* NiBeSi (F-43m): r²SCAN bulk elastic modulus 155 GPa
* half-Heusler LiCdP (F-43m): r²SCAN bulk elastic modulus 59 GPa
* Ba3WB2O9 (Cm): r²SCAN bulk elastic modulus 65 GPa
* 3R-AgCoO2: r²SCAN+rVV10 bulk elastic modulus 195 GPa
* Mo3GaC (Pm-3m): r²SCAN bulk elastic modulus 246 GPa
* Zr2Ta3Os2Ir3 (Immm): GGA-PBE bulk elastic modulus 223 GPa
* HfOs (Pm-3m), non-spin-polarized: GGA-PBE bulk elastic modulus 223 GPa
* TlCdSbTe3 (Cc): r²SCAN+rVV10 bulk elastic modulus 22 GPa
* TiTaN2 (R-3m): r²SCAN bulk elastic modulus 318 GPa
* delafossite AgScO2: r²SCAN+rVV10 bulk elastic modulus 141 GPa
* Nb4Al (I4/mmm): r²SCAN bulk elastic modulus 167 GPa
* Ba2CeTaO6 (Fm-3m): r²SCAN bulk elastic modulus 137 GPa
* KBiCdO4 (P2_1/m): r²SCAN+rVV10 bulk elastic modulus 59 GPa
* BaMn2AcO6 (Fm-3m): r²SCAN+U bulk elastic modulus 172 GPa
* YScCu4Si4 (P4/mmm): GGA-PBE bulk elastic modulus 119 GPa
* Gd2Ir3BeSi4 (P-4m2): r²SCAN bulk elastic modulus 165 GPa
* ReRu2Rh2Ir3 (Cmmm): GGA-PBE bulk elastic modulus 323 GPa
* cubic perovskite PbVO3: GGA-PBE bulk elastic modulus 179 GPa
* Sc3Ru2Cu3Zn4 (P4/mmm), non-spin-polarized: r²SCAN bulk elastic modulus 121 GPa
* BaNiVS3 (Cmcm), non-spin-polarized: r²SCAN bulk elastic modulus 80 GPa
* WCo3B2 (P6/mmm): r²SCAN bulk elastic modulus 325 GPa
* YbCoH3 (Pm-3m): r²SCAN bulk elastic modulus 103 GPa
* Na2BaCdP2 (Pmc2_1): r²SCAN+rVV10 bulk elastic modulus 31 GPa
* Ta2CAs (P63/mmc): r²SCAN bulk elastic modulus 232 GPa